Computed values

Q: What does rigid-ion Morse (force field) give for ZnO (P3m1) (+2.4% biaxial strain in the (0001) plane)?
A: The E_strained − E_unstrained is 8.741 meV/atom and the mean in-plane stress σ∥ (positive = tensile) is 4.878 GPa.

Q: What does SevenNet-l3i5 (machine-learned potential) give for Ba2Nb5O9 (P4/mmm) (+1.5% biaxial strain in the (100) plane)?
A: The E_strained − E_unstrained is 6.560 meV/atom and the mean in-plane stress σ∥ (positive = tensile) is 4.878 GPa.

Task: estimate the MACE-MPA-0 (machine-learned potential) result for YCoNi3Sn6 (Cm) (-3% biaxial strain in the (001) plane, other dimensions held).
Answer: E_strained − E_unstrained 25.23 meV/atom and mean in-plane stress σ∥ (positive = tensile) -7.616 GPa

Task: estimate the PET-MAD-S 1.6 (machine-learned potential) result for RaPtCl₆ (No. 166) (under biaxial strain of -0.75% in the (0001) plane).
Answer: E_strained − E_unstrained 0.300 meV/atom and mean in-plane stress σ∥ (positive = tensile) -0.237 GPa

Q: What does vdW-DF-cx give for Cu₂HgSnSSe₃ (No. 8) (ε = -1.5% along [001], all other strain components zero)?
A: The E_strained − E_unstrained is 1.413 meV/atom and the longitudinal stress in uniaxial tension (+) or compression (−) is -1.254 GPa.

Q: What does MACE-MPA-0 (machine-learned potential) give for Hf2S (P63/mmc) (-0.8% uniaxial strain along [1-100])?
A: The E_strained − E_unstrained is 0.780 meV/atom and the longitudinal stress in uniaxial tension (+) or compression (−) is -1.571 GPa.

Task: estimate the PET-OMat-S (machine-learned potential) result for SnSi₈C (No. 160) (uniaxially strained by -1.6% along [11-20]).
Answer: E_strained − E_unstrained 1.794 meV/atom and longitudinal stress in uniaxial tension (+) or compression (−) -1.758 GPa

Task: estimate the Stillinger-Weber (force field) result for Cd₆ZnS₂Se₅ (No. 160) (under biaxial strain of -3.6% in the (0001) plane).
Answer: E_strained − E_unstrained 27.83 meV/atom and mean in-plane stress σ∥ (positive = tensile) -4.881 GPa

Q: What does r²SCAN+D4 give for Sb₄Te₃ (No. 166) (ε = -4.5% along [11-20], all other strain components zero)?
A: The E_strained − E_unstrained is 17.40 meV/atom and the longitudinal stress in uniaxial tension (+) or compression (−) is -3.965 GPa.

Task: estimate the PBEsol result for HfWO₅ (No. 12) (uniaxially strained by -0.5% along [001]).
Answer: E_strained − E_unstrained 0.169 meV/atom and longitudinal stress in uniaxial tension (+) or compression (−) -0.690 GPa

Task: estimate the r²SCAN+D3(BJ) result for C4H10Cl2N10Zn (C2/c) (+3.6% biaxial strain in the (001) plane).
Answer: E_strained − E_unstrained 1.881 meV/atom and mean in-plane stress σ∥ (positive = tensile) 0.638 GPa

Q: What does r2SCAN give for wurtzstannite Cu₂ZnSnS₄ (under biaxial strain of -1.2% in the (010) plane)?
A: The E_strained − E_unstrained is 2.525 meV/atom and the mean in-plane stress σ∥ (positive = tensile) is -1.674 GPa.

Task: estimate the MACE-MPA-0 (machine-learned potential) result for Sc₂ZrTiCo₄ (No. 123) (under biaxial strain of +1.2% in the (100) plane).
Answer: E_strained − E_unstrained 2.521 meV/atom and mean in-plane stress σ∥ (positive = tensile) 2.221 GPa

Task: estimate the r2SCAN result for BaF₂ (No. 129) (uniaxially strained by -1.5% along [110]).
Answer: E_strained − E_unstrained 0.586 meV/atom and longitudinal stress in uniaxial tension (+) or compression (−) -0.705 GPa

Q: What does HSEsol give for TaAs (No. 109) (+5.4% shear, axes [110] and [001])?
A: The E_strained − E_unstrained is 14.99 meV/atom and the τ is 5.643 GPa.

Task: estimate the MACE-MPA-0 (machine-learned potential) result for fluorite-type PtAl2 (Fm-3m) (+1% uniaxial strain along [111]).
Answer: E_strained − E_unstrained 0.644 meV/atom and longitudinal stress in uniaxial tension (+) or compression (−) 1.175 GPa